DFT results

Formula	Space group	Method	Remark	Formation energy [eV/atom]
W3SnS8	Imm2	rev-vdW-DF2	-	-0.67
orthorhombic WMoSiN	Pmm2, orthorhombic	PBEsol	-	-0.23
orthorhombic PbTiO2Se	Pmm2, orthorhombic	PBEsol	-	-1.72
NaAuCl2	Amm2	PBEsol	-	-0.81
PbGeSiN4	Pm	PET-OMAD-S+D3(BJ) (machine-learned potential)	-	-0.03
monoclinic In3GaN4	Pm, monoclinic	revPBE	doubtful: it includes the strain energy of another functional's geometry	0.12
LiInBr4	P3m1	PBE+D3(BJ)	-	-1.00
orthorhombic La2YAl3O9	Cmmm, orthorhombic	PBEsol	doubtful: it includes the strain energy of another functional's geometry	-3.34
tetragonal Th2Al	I4/mcm, tetragonal	SevenNet-l3i5 (machine-learned potential)	-	-0.24
tetragonal Ga3PAs2	I-4m2, tetragonal	PET-OMAD-S (machine-learned potential)	-	-0.34
Cd4Zn4STe7	Cm	PW91	doubtful: it includes the strain energy of another functional's geometry	-0.38
trigonal VW3S7Se	P3m1, trigonal	rev-vdW-DF2	-	-0.93